NiSm2BaO5 in Immm, orthorhombic
functional: r2SCAN+U
square root of the a-axis mean-square displacement of Ba at 298 K: 0.128 Å
RMS atomic displacement (Ba, b axis, 298 K): 0.091 Å
root-mean-square displacement of barium along the c axis at 298 K: 0.087 Å
square root of the a-axis mean-square displacement of Sm at 298 K: 0.064 Å
RMS atomic displacement (Sm, b axis, 298 K): 0.062 Å
root-mean-square displacement of samarium along the c axis at 298 K: 0.059 Å

Bi2ZnCaSr in Cmc2_1, orthorhombic, 300 K
functional: r2SCAN+rVV10
force from third-order IFCs as % of that from second-order IFCs at classical thermal displacements: 21
percentage contribution of four-phonon processes to the scattering of heat-carrying phonons: 11
coherence contribution to lattice thermal conductivity in percent: 7

alpha-HIO3, conduction electrons
functional: r2SCAN+SOC
Seebeck coefficient (1e+18 cm⁻³ doping, 600 K): -639 μV/K
Seebeck coefficient (1e+19 cm⁻³ doping, 600 K): -441 μV/K
Seebeck coefficient (1e+20 cm⁻³ doping, 600 K): -248 μV/K
Seebeck coefficient (1e+21 cm⁻³ doping, 600 K): -93 μV/K

ZnK2Ge2O6 in C222_1, orthorhombic
functional: r²SCAN
maximum phonon frequency: 870 1/cm
maximum longitudinal phonon frequency at the Gamma point: 870 1/cm
average phonon frequency: 334 1/cm
Debye temperature from the mean phonon frequency: 641 K
max. phononic bandgap width: 104 1/cm
ZPE: 62.2 meV/atom